Computed values

Compound & Space group & System & Method & Remark & Result \\
\hline
alpha-quartz SiO2 & P3221 & N on O's site next to interstitial Cu, charge +1, spin 1/2, about C1 symmetry, nucleus: Si with 3 O at 1.60 to 1.64 Å and 1 N at 1.68 Å, 2.77 Å from the atom with the most spin, mean of 2 alike & HSE06 & - & spin-up minus spin-down electron count in the atom's Voronoi cell 0.003 electrons; PAW-sphere s spin population of the atom -0.001 electrons; net p-electron spin within the atom's projector augmented-wave sphere -0.001 electrons; d-projected spin magnetization within the atom's PAW sphere 0.002 electrons \\
low-density a-InGaZnO$_4$ model with ρ = 4.75 g·cm⁻³ & - & O atom (bonded to 2 In and 1 Ga; 3.99 Å from the defect) at an O vacancy holding two H (charge +2; as one H on metal and a hydroxyl; the missing O was bonded to 1 Ga and 2 Zn; nearest metals Ga at 1.8 Å, Zn at 2.5 Å, Zn at 2.8 Å, In at 3.1 Å and Ga at 3.7 Å) & r2SCAN & not checked against measurements; a learned potential made the glass; without the cell's charged background, about 0.2 eV higher per unit of positive charge; with the core hole its sign may differ & initial-state O 1s core-level binding energy shift relative to the O average in the defect-free film -0.08 eV; initial-state O 1s core-level binding energy shift relative to the same atom in the defect-free structure 0.09 eV \\